ωB97M-V/C-PCM//B3LYP-D4 run on cleavage of the Ge–O bond by HCl in water for the Ge(OH)F2-OGe(OH)3 cluster model of GeO2, 3 further explicit waters, etchant at 1 mol/L, its parts already together, associative path (remark: this method missed its lab check) finished: relative free energy ΔG of the adduct INT3 at 25 °C with the separated reactants as reference = -1.9 kJ/mol, free energy of the Ge–O bond-breaking transition state TS4 relative to the isolated reactants at 25 °C = 7.9 kJ/mol, product-complex free energy at 25 °C, referenced to the free reactants = 10.9 kJ/mol
r2SCAN+rVV10 run on clean Ru(0001) surface, reaction Hf(OtBu)4 → Hf(OtBu)3* + OtBu* (Hf(OtBu)4 = tetrakis(tert-butoxo)hafnium) at a full inhibitor layer of (dimethylamino)trimethylsilane (bound by SiMe3(NMe2) → SiC5H14N* + ½ H2; 1.9 per nm²), less one molecule per cell,, 1.57 nm² cell (remark: an unconfirmed saddle) finished: Bader charge on the reacting Ru atom in the transition state = 0.23 e, Bader charge on the reacting Hf atom in the transition state = 2.42 e, Bader charge on the reacting O atom in the transition state = -1.09 e
DFT (PBEsol) run on bcc Mo(110) / Al-terminated θ-CuAl2(110) junction, listed from the bottom up, matched at 11:4 surface cells, strained by up to 2.6%, each crystal's close-packed rows turned from the last one's by 13° (remark: the same calculation in r2SCAN missed its lab check; an idealized interface; a lower structure may exist) finished: work of adhesion of CuAl2 on Mo = 3.50 J/m^2
ωB97M(2) with measured sublimation enthalpies and rev-vdW-DF2's formation energy of the solid run on reaction 3 Rh(Me-amd)(CO)2(g) + 8 SiH3Cl(g) → Rh3Si4(s) + 3 CH3NCCH2(g) + 4 SiCl2(g) + 3 HCN(g) + 6 CO(g) + 33/2 H2(g), Me-amd: N,N'-dimethylacetamidinate (remark: the same calculation in ωB97M-V missed its lab check) finished: ΔH_298K for the reaction = 11.06 eV
r2SCAN+rVV10 run on bare WC(0001), ending in W, MoCl5 adsorbed on a full inhibitor layer of aniline (bound by aniline → C6H6N* + ½ H2; 3.4 per nm²), less one molecule per cell,, 0.88 nm² cell finished: minimum Cl(molecule)–W(surface) distance = 2.50 Å, z-position of the precursor Mo relative to the top heavy atom of the undisturbed layer = 0.5 Å, Q_Bader(adsorbate) = -1.49 e
HSE06 ΔSCF on r2SCAN+rVV10 geometries run on a-Al2O3 with OH coverage of 7.2 nm⁻², surface O atom (bonded to H and Al, and to B of the adsorbate; 0.5 Å below the adsorbate-free surface's top heavy atom) beside reacted B2H6 (rearranged), coverage 0.90 per nm² (remark: its lab check passed, but had no case like this; one small patch, and a learned potential made the glass; the surface is metastable, as it has a lower form; other products may be lower) finished: EB(O 1s) (adsorbate-free surface E_vac = 0, calibrated to one experimental line) = 538.75 eV, ΔBE(O 1s) vs. the substrate peak = 2.76 eV
HSE06 + transition-state theory with a kT/h prefactor run on a C dangling bond (backed by three Si) near the interface of SiO2 on the polar faces of 4H-SiC, 0.8 Å into the 4H-SiC from interface 2, the C face, (000-1), of 4H-SiC against SiO2, total charge +1, reaction: C-H + H in a bond of the channel → bare C + H2 (remark: one path at one site in one model; an end point may not be fully relaxed; more than one step, with one saddle converged; this method missed its lab check) finished: log10 of the backward rate constant in s⁻¹, including ZPE correction, at 125 °C = 7.1, log10 of the backward rate constant in s⁻¹, including ZPE correction, at 400 °C = 9.7
DFT (r2SCAN) run on amorphous In-Ga-O with In:Ga = 2:1, O atom (bonded to 2 In and 1 Ga; 2.65 Å from the defect) at an O vacancy holding one H (charge +1; as H on metal; the missing O was bonded to 3 In and 1 Ga; nearest metals In at 2.1 Å, Ga at 2.1 Å, In at 2.4 Å, In at 2.6 Å and In at 3.3 Å) (remark: such values missed their lab check; a learned potential made the glass) finished: ¹⁷O QCC (C_Q) = 3.58 MHz, quadrupolar asymmetry parameter ηQ = 0.41
ωB97M-V//ωB97X-D3(BJ) run on the gas-phase dissociative ionization e⁻ + TaOF2 → TaF2⁺ + O + 2 e⁻ (remark: not checked against measurements) finished: reaction threshold energy from thermochemistry at 0 K = 15.93 eV
RPBE at r2SCAN's lattice run on elemental silicon-I, carbon on a lattice site neighboring zinc on a lattice site, charge 0, C3v symmetry, local vibrational mode: the highest of 2, 2-fold degenerate (remark: another spin is lower in r2SCAN) finished: harmonic mode frequency ω (64-site supercell, Brillouin zone sampled at one point) = 649 cm-1
harmonic transition-state theory on optB88-vdW//rev-vdW-DF2 run on CHCHCC(a) → CHCC(a) + CH(a) on the copper (111) surface (remark: the same calculation in rev-vdW-DF2 missed its lab check on barriers) finished: log10 of the rate constant of the forward reaction in s⁻¹ at 200 °C = -7.6, log10 of the rate constant of the forward reaction in s⁻¹ at 300 °C = -4.0, log10 of the rate constant of the forward reaction in s⁻¹ at 400 °C = -1.5, log10 of the reverse rate constant in s⁻¹ at 300 °C, per site at unit coverages = 9.6
r2SCAN+rVV10 on r2SCAN geometries run on single Al interstitial in bond-switching amorphous SiO2 of ordinary density, charge 0, mean over cells' lowest sites (remark: not checked against measurements; the glass is a bond-switching model) finished: solution energy with respect to elemental bulk Al = 1.66 eV, solution energy relative to an isolated Al atom = -2.08 eV